Calculated properties

Formula & Space group & Theory & Energy of formation [eV/atom] \\
\hline
Zn2BeTe3 & Cc & HSE06 & -0.57 \\